DFT results

Calculations on WOBr adsorbed on W(110) with rev-vdW-DF2 (remark: this method missed its lab check) yield an energy of adsorption (negative = exothermic) of -6.75 eV and a formation energy referenced to solid W and gas-phase HBr, H2O and H2 of -2.72 eV.
With RPBE//rev-vdW-DF2, we obtain for AlH(CH3)Cl adsorbed on the Al-terminated RuAl(100) surface (remark: the same calculation in rev-vdW-DF2 missed its lab check) an energy of adsorption (negative = exothermic) of -1.61 eV and a formation energy referenced to solid Al and gas-phase CH4, HCl and H2 of -1.60 eV.